Simulation summary

| crystal | symmetry | system | theory | ionisation energy [eV] |
|---|---|---|---|---|
| AgLiCl2 | R-3m | (10-10) surface, 5.4 Å film | HSE06@PBE | 7.1 |